DFT results

Crystal & Symmetry & Case & Method & Remark & Result \\
\hline
Hf single atom + V_Se(top) + V_Se(bottom), nearest pair, in free-standing 1T-HfSe2 monolayer & - & - & HSE06+rVV10 on r2SCAN+rVV10 geometries & not checked against measurements; the empty opening is metastable & energy barrier for passing through the monolayer from the landing site 1.25 eV \\
wurtzite BeO & No. 186 & Pd in an interstitial position & HSE06 hybrid DFT & a lower state may be missing; less sure for a partly filled d or f shell; the host's gap may be too narrow; this method missed its lab check & trap level Et − Ev (4+/3+) 0.87 eV; trap depth Ec − Et (4+/3+) 8.70 eV; trap level Et − Ev (3+/2+) 1.49 eV; trap depth Ec − Et (3+/2+) 8.07 eV; trap level Et − Ev (2+/+) 2.53 eV; trap depth Ec − Et (2+/+) 7.03 eV \\
non-crystalline In2O3 & - & In atom (bonded to 6 O; 3.00 Å from the defect) at interstitial H (charge -1; as a hydroxyl; nearest metals In at 2.5 Å, In at 2.6 Å, In at 2.7 Å, In at 2.9 Å and In at 3.0 Å) & HSE06 on r2SCAN geometries & such values missed their lab check, which had only other elements; a learned potential made the glass; it may ionize in a larger cell; metals trap two of the electrons, and in HSE06 such forms are almost never as stable as charge +1 & ¹¹⁵In NMR quadrupolar coupling parameter C_Q 203 MHz \\
O-vacancy defect near the interface between HfO2 and GaN(0001) & - & 3.3 Å deep in a-HfO2 on Ga-face GaN (0001), interface 1, 4 Hf neighbours & r2SCAN meta-GGA & one site in one model; one charge is only metastable; the glass itself may hold the carrier; not converged with the cell's size; the same calculation in HSE06 missed its lab check & Et − Ev (0/-1), GaN 3.30 eV; Et − Ev (-1/-2), GaN 2.90 eV \\
interstitial carbon near the 4H-SiC(11-20)/SiO2 interface & - & 1.3 Å into the amorphous SiO2 from interface 2, bonded to 1 C + 1 H + 1 O + 1 Si at charge +2, bonded to 1 O + 2 Si at charge -2 & HSE06 hybrid DFT & one site in one model; the defect moves or rebonds away from this site & total spin magnetization in charge state 0 0.00 Bohr magnetons; nearest-neighbour distance of the C atom (C–H), q = 0 1.071 angstrom; atomic charge of C in the intrinsic atomic orbital basis, charge state 0 -0.46 e \\
bare Ir(111) & - & ordered monolayer of the alcohol C4H10O (R-OH → RO* + ½ H2, R = butyl), 5.24 molecules per nm², 1 per cell & BEEF-vdW on rev-vdW-DF2 geometries & not checked against measurements; a thicker slab probably binds a little more strongly & grafting energy per molecule from the vapour onto the ungrafted surface (favourable when negative) 0.10 eV \\
a-GaZnO (Ga:Zn = 2:1) & - & Zn atom (with a share of the trapped electrons; neighbours O at 1.99, 2.06 and 2.12 Å; nearest metal Zn at 2.38 Å; 4.31 Å from the defect) at interstitial H (charge -1; as a hydroxyl; nearest metals Ga at 2.4 Å, Zn at 2.6 Å, Zn at 2.7 Å, Zn at 3.1 Å and Ga at 3.2 Å) & r2SCAN ΔSCF & not checked against measurements; a learned potential made the glass; metals trap two of the electrons; without the cell's charged background, about 0.2 eV higher per unit of positive charge & ΔBE(Zn 2p) relative to the Zn mean in the defect-free film -0.39 eV \\
near-interface oxygen vacancy in the Al2O3/As-terminated GaAs(001) stack & - & 4.7 Å into amorphous Al2O3 from interface 1, the upper As-terminated GaAs(001) face against Al2O3, site bonded to 2 Al & HSE06 hybrid DFT & one site in one model; a lower structure may be missing; this method missed its lab check & defect effective U parameter centered on charge state +1 -0.84 eV \\